1. ferruccite (NaBF4) (Cmcm), +2.4% shear strain between [010] and [001]: PBEsol computed E<sub>g</sub>^dir 8.178 eV